| Compound | System | Method | Remark | Result |
|---|---|---|---|---|
| gaseous CH3CH2N(CH3)CH3 | 10 Pa diluted in 100 Pa N2 | unimolecular rate theory on PBE0-D3(BJ) | the same calculation in ωB97M-V missed its lab check on main-group rates | log10 of an upper bound on the total one-step unimolecular decomposition rate in s⁻¹ (100 °C) -22.7; log10 of an upper bound on the total one-step unimolecular decomposition rate in s⁻¹ (200 °C) -13.6; log10 of an upper bound on the total one-step unimolecular decomposition rate in s⁻¹ (300 °C) -7.7; log10 of an upper bound on the total one-step unimolecular decomposition rate in s⁻¹ (400 °C) -3.5; temperature at which an upper bound on the total one-step unimolecular decomposition rate reaches 0.01 s⁻¹ 450 °C |
| migration of the complex of substitutional Co and a vacancy on Al sites along the Σ3 (111) symmetric tilt grain boundary about [1-10] in CsCl-structured IrAl | - | RPBE | not checked against measurements; the defect probably lies lower away from the boundary; its electronic state is unsure | migration barrier in the easiest direction minus the bulk's -1.64 eV; migration barrier in the easiest direction minus the bulk's, plus the segregation energy 0.30 eV |
| amorphous Ga-Zn oxide (Ga:Zn = 2:1) | O atom (bonded to 2 Ga and 2 Zn at 1.84 to 2.47 Å), defect-free, quenched sample 5 | r²SCAN | such values missed their lab check; a learned potential made the glass | quadrupole coupling C_Q of ¹⁷O 3.09 MHz; field-gradient asymmetry η 0.53 |
| gaseous Zn(SiH3) | name: (silyl)zinc | binary-encounter-Bethe (BEB) theory on G0W0 levels//ωB97X-D3(BJ) | not checked against measurements | total electron-impact ionization cross section at 8 eV 0.196 Å²; total electron-impact ionization cross section at 10 eV 0.629 Å²; total electron-impact ionization cross section at 12 eV 1.24 Å²; total electron-impact ionization cross section at 15 eV 2.67 Å²; total electron-impact ionization cross section at 20 eV 4.73 Å²; total electron-impact ionization cross section at 30 eV 7.19 Å² |
| aqueous oxidation of the Si-Si bond of SiH2-SiH2 in the ring SiH2(SiH2)5 (a cluster model of amorphous silicon) by peracetic acid | 3 additional explicit water molecules, 1 M etchant, single-step oxidation | ωB97M-V/SMD//B3LYP-D4 | this method missed its lab check | electronic energy of the reactant complex relative to the separated reactants -30.7 kJ/mol; electronic energy of the transition state relative to the separated reactants (2 Si-O bonds form, Si-Si breaks, O-O breaks and 4 H transfers) 66.2 kJ/mol; electronic energy of the product complex relative to the separated reactants -520.2 kJ/mol |
| Ga2O3 (amorphous) | O atom (bonded to 3 Ga; 3.51 Å from the defect) at an O vacancy holding one H (charge -1; as H on metal; the missing O was bonded to 3 Ga; nearest metals Ga at 1.4 Å, Ga at 1.5 Å, Ga at 2.6 Å, Ga at 2.8 Å and Ga at 3.4 Å) | r²SCAN | such values missed their lab check; a learned potential made the glass; the structure isn't a minimum in HSE06; metals trap two of the electrons | quadrupole coupling C_Q of ¹⁷O 5.83 MHz; field-gradient asymmetry η 0.42 |
| an As vacancy with added 2 F near the interface of Al2O3 on Ga-terminated GaAs(001) | 1.7 Å into the GaAs from interface 1, the upper cation-terminated (001) face of GaAs against Al2O3 | r²SCAN | one site in one model; a metastable level in HSE06; the same calculation in HSE06 missed its lab check | transition level above valence band of GaAs (+1/0) 0.64 eV; transition level above valence band of GaAs (0/-1) 0.48 eV |
| zero-bias MIM junction of FE Hf0.5Zr0.5O2(001) (Pca2_1) with W(110) on both sides | 8 cation planes thick, ordered alloy, bcc W strained to fit the film, abrupt single-domain model, polarization counted from cubic fluorite, with Pt in place of the metal of the electrode's first plane at its top interface, at the top electrode | r2SCAN+rVV10 | this method missed its lab check; an electrode reconstructed; includes any change in the interface's bonding | change in the electron barrier on polarization switching (pointing away from the electrode minus toward it) -0.89 eV; effective screening length -0.064 Å |
| B substituting for Si at the coincidence interface of tetragonal MoSi2(110) with O-terminated α-quartz SiO2(0001) | substituting for Si 0.2 Å from the interface plane, towards the SiO2, one solute atom per 1.59 nm², matched at 9:7 surface cells, rotated by 19°, SiO2 strained by 4.4% and 4% | r²SCAN | not checked against measurements; an idealized interface, with no sites tried inside the SiO2; the partner has distorted; the solute relaxes over 1 Å off that site | segregation energy from a substitutional site in bulk MoSi2 (negative if bound) -1.15 eV |
| Zn_6/O-TiN(111) (full O layer on the next N sites) | lowest-lying isomer found, unreacted with the support | RPBE | the same calculation in r2SCAN+rVV10 missed its lab check; a larger cell may hold a lower, longer shape; an idealized termination | binding energy per atom against isolated adatoms (positive if bound) 0.27 eV; energy to detach one atom as an isolated adatom 0.30 eV; energy per atom relative to the bulk metal 0.46 eV; binding energy per atom against free atoms (positive if bound) 0.28 eV; energy to split into adsorbed clusters of 4 and 2 atoms 0.49 eV; energy to split into adsorbed clusters of 3 and 3 atoms 0.34 eV |
| silanol-terminated SiO2 (α-cristobalite, (101) face) with 4.9 single ≡Si–OH sites per nm² | O atom (in C2H6O2Sb; bonded to H and Sb; accepting an H bond from O, donating an H bond to O) of the adsorbed product of the step O-Sb(OEt)2* + H2O → O-Sb(OH)(OEt)* + EtOH (earlier: Sb(OEt)3 binds at O-H and loses OEt as EtOH), θ = 0.61 nm⁻² | HSE06 ΔSCF on r2SCAN+rVV10 geometries | its lab check passed, but had no case like this; the product may have lower forms; less sure, as electrons probably drifted into a level that the hole pulls down | core-level O 1s binding energy (from the vacuum level of the adsorbate-free surface, calibrated to one measured line) 537.79 eV; core-level O 1s binding-energy shift (relative to the substrate's own line) -0.16 eV |
| bare Pd(111) | ordered monolayer of the phosphonic acid C12H27O3P (R-PO(OH)2 → RPO3H* + ½ H2, R = dodecyl), 3.81 molecules per nm², 1 per cell | r2SCAN+rVV10 on rev-vdW-DF2 geometries | not checked against measurements; r2SCAN+rVV10's magnetism here may be an artefact | reaction energy per molecule (from the uncoated surface and the gas, negative if favourable) -2.22 eV; work function of the uncoated surface 5.33 eV |
| Zn/Ge co-doped zinc-blende AlN (12.5% Zn and 12.5% Ge, as fractions of cation sites) | zero external stress, random alloy modelled by one Al36Zn6Ge6N48 SQS | r2SCAN+rVV10 | not checked against measurements | lattice constant a 4.397 Å |
| bare Ge(100), with buckled dimers (p(2×2)) | Sn atom (in C6H18N3Sn; bonded to 3 N) of reacted Sn(NMe2)4 (split into C6H18N3Sn (on Ge) and C2H6N (on Ge)), coverage 0.78 per nm² | r2SCAN ΔSCF on r2SCAN+rVV10 geometries | its lab check passed, but had no case like this; its calibration, in a metal, may not carry over; other products may be lower | core-level Sn 3d5/2 binding energy (from the vacuum level of the adsorbate-free surface, calibrated to one measured line) 490.92 eV |
| a-InZnO (In:Zn = 1:2) | In atom (bonded to 6 O; 3.48 Å from the defect) at an O vacancy holding one H (charge +1; as H on metal; the missing O was bonded to 4 Zn; nearest metals Zn at 1.9 Å, Zn at 1.9 Å, Zn at 2.4 Å, Zn at 3.1 Å and Zn at 3.2 Å) | r²SCAN | not checked against measurements; a learned potential made the glass; without the cell's charged background, about 0.2 eV higher per unit of positive charge; with the core hole its sign may differ | initial-state In 1s binding-energy shift (relative to its element's mean in the defect-free film) -0.02 eV; initial-state In 1s binding-energy shift (relative to the same atom without the defect) -0.06 eV |
| O2* dissociation to 2 O* on Rh(211) pre-covered with 5.6 Cl atoms/nm² | surface cell area 1.07 nm² | harmonic transition-state theory on rev-vdW-DF2 | this method missed its lab check on clean surfaces' barriers; the saddle is mainly another motion than the bond's breaking | log10 of the backward rate constant in s⁻¹ (300 °C, per site at unit coverages) -4.0 |
| SiH3SiH2 adsorbed on Si-terminated tetragonal WSi2(112) precovered with 4.0 N(CH3)2 per nm² | surface cell area 1.24 nm² | RPBE//rev-vdW-DF2 | the same calculation in rev-vdW-DF2 missed its lab check on clean surfaces | formation energy (against SiH4(g) and H2(g)) 0.67 eV; change in adsorption energy from the clean surface (positive if weaker) 1.08 eV |
| Sn_2 supported on the 0.5 ML (2×1) phase of O chemisorbed in the threefold hollows of Mo(110) | lowest-lying isomer found, unreacted with the support | RPBE | the same calculation in r2SCAN+rVV10 missed its lab check | binding energy per atom against isolated adatoms (positive if bound) -0.01 eV; energy to detach one atom as an isolated adatom -0.03 eV; binding energy per atom against free atoms (positive if bound) 2.79 eV |
| additional antimony atom in the amorphous WSi2 matrix | geometry-optimized from the largest cavities, site average | PBEsol on r2SCAN geometries | the same calculation in r2SCAN missed its lab check; a learned potential made the glass; other atoms move most in some hops; some hops don't start from their lowest state; single hops understate the barrier to diffusion | barrier of the easiest single hop 1.14 eV; solution energy at the easiest hop's saddle (against bulk Sb) 2.40 eV |
| aluminum nitride | yttrium on the aluminum site next to a hydrogen interstitial, charge -1, Cs symmetry, local vibrational mode: the 3rd highest of 3 | r²SCAN | - | isotope shift of the harmonic wavenumber (D in place of the defect's H) -336.1 cm-1; harmonic H/D wavenumber ratio (D in place of the defect's H) 1.352 |
| clean (2×2) adatom-reconstructed Si(111) surface, with rest atoms, after uptake of 3.9 F atoms/nm² | reaction F(g) → F(surface), 1.53 nm² surface cell | r2SCAN+rVV10 | this method missed its lab check on metals | mean reaction energy (from zero up to this coverage) -5.71 eV |
| monoclinic hafnium oxide | fluorine on the oxygen site next to zirconium on the hafnium site, charge 0, spin 1/2, on the O site with 3 Hf at a mean 2.08 Å, about C1 symmetry, nucleus: O with 3 Hf at 2.12 to 2.25 Å and 1 Zr at 2.24 Å, 2.24 Å from the atom with the most spin | DD-PBE0 on HSE06 geometries | - | isotropic ¹⁷O hyperfine coupling a 0.88 MHz; axial ¹⁷O hyperfine coupling b (A∥ = a + 2b) -6.12 MHz; quadrupole coupling eQVzz/h of ¹⁷O -0.52 MHz; net spin on the atom (in its Voronoi cell) 0.070 electrons |
| V_O–H complex near the m-HfO2(001)/a-SiO2 interface | defect depth 2.5 Å from interface 1, host m-HfO2 | r²SCAN | one site in one model; a nearby site is lower; a lower state of another sort isn't counted; includes a wider rearrangement of the stack; the same calculation in HSE06 missed its lab check | transition level above valence band of monoclinic HfO2 (+1/-1) 3.79 eV |
| isolated Zn(ads) at step B (triangular microfacet) of Au(111) | - | GGA-PBEsol | - | energy at the step's foot relative to the terrace -0.547 eV |
| Si interstitial near the SiO2/Si3N4 interface | depth 2.4 Å in a-Si3N4 from interface 1, q = +2: 2 N, 1 O and 1 Si neighbours, q = -2: 2 N and 1 Si neighbours | HSE | one site in one model; includes a wider rearrangement of the stack; the defect moves or rebonds away from this site; this method missed its lab check; includes rebonding | vertical level above valence band of amorphous Si3N4 (charge +1 to 0) 2.82 eV; relaxation energy after the vertical transition (charge +1 to 0) 1.29 eV; vertical level above valence band of amorphous Si3N4 (charge 0 to +1) 0.48 eV; relaxation energy after the vertical transition (charge 0 to +1) 1.05 eV; mass-weighted displacement ΔQ between the charge states (+1/0) 5.4 amu^½ Å |
| bare (010) surface of NiSi (space group Pnma, b < a and b < c) | O atom (bonded to C and Ti, and to Si of the surface; one of 2 alike) of intact adsorbed Ti(OiPr)4, θ = 0.44 nm⁻² | PBEsol ΔSCF on r2SCAN+rVV10 geometries | its lab check passed, but had no case like this; the thin slab distorts; the surface is metastable, as it has a lower form; partly dissociated, with a bond stretched by over 18% | core-level O 1s binding energy (from the Fermi level, calibrated to one measured line) 532.32 eV |
| gaseous AlMe(hfac) | name: (hexafluoroacetylacetonato)(methyl)aluminium | binary-encounter-Bethe (BEB) theory on G0W0 levels//ωB97X-D3(BJ) | this method missed its lab check | peak total electron-impact ionization cross section 23.8 Å² |
| 4H-silicon carbide | lithium on the carbon site, 4H polytype, Li displaced from the quasi-cubic C site into a vacancy-interstitial-like configuration, q = +1, defect density 1e20 cm^-3, without phonon-carrier scattering | r2SCAN + T-matrix and Boltzmann transport | this method missed its lab check on dopants that give free carriers; the defect's scattering is probably a little low | mean phonon-defect scattering rate from the force-constant change alone (2 THz) 1.5 ns⁻¹; mean phonon-defect scattering rate from the force-constant change alone (3 THz) 12 ns⁻¹; mean phonon-defect scattering rate from the force-constant change alone (4 THz) 81 ns⁻¹; mean phonon-defect scattering rate from the force-constant change alone (6 THz) 260 ns⁻¹; mean phonon-defect scattering rate from the force-constant change alone (8 THz) 170 ns⁻¹; mean phonon-defect scattering rate from the force-constant change alone (12 THz) 170 ns⁻¹ |
| Ru36Si24O40 in the amorphous state | melt-and-quench method | GGA-PBEsol | its elements have begun to separate, so it may depend on the cell's size; a learned potential made the glass | density of states at the Fermi level 0.45 states/(eV atom) |
| monoclinic HfO2(010) between TiN(001) electrodes with 3.7 more O per nm² | Hf atom (bonded to 7 O at 2.15 to 2.28 Å and 1 N at 2.19 Å; bonded to the added N; 3.1 Å into the monoclinic HfO2(010) from the electrode's outer plane) at N on O's site (2.1 Å into the monoclinic HfO2(010) from the electrode's outer plane) in a stack | LAK ΔSCF on r2SCAN geometries | atoms' shifts narrowly missed their lab check; one small model of the interface; the shift's zero is unsure by a few tenths of an eV; the frozen core made Hf's shifts 21% too large in test molecules | core-level Hf 4f binding-energy shift (relative to the mean line 3 to 5.5 Å from the metal in the monoclinic HfO2(010) without the defect) 0.05 eV |
| zinc oxide | gallium on the zinc site next to an oxygen vacancy, total spin moment of 0 μB in the +3 charge state and 1 μB in the +2 charge state, with a metastable structure in the +2 charge state | HSE | one charge is never the lowest (negative U); the pair isn't bound at some charges | transition level above valence band (+3/+2) 1.81 eV; transition level below conduction band (+3/+2) 0.74 eV |
| reaction 13/5 Ti5Si3(s) + SiHCl3(g) → 11/5 Ti5Si4(s) + 3/2 TiCl2(s) + 1/2 TiH2(s) | - | rev-vdW-DF2 | not checked against measurements | electronic reaction energy -3.47 eV; reaction free energy with each gas at 1 bar (200 °C) -2.26 eV; reaction free energy with each gas at 1 bar (300 °C) -2.03 eV; reaction free energy with each gas at 1 bar (400 °C) -1.79 eV |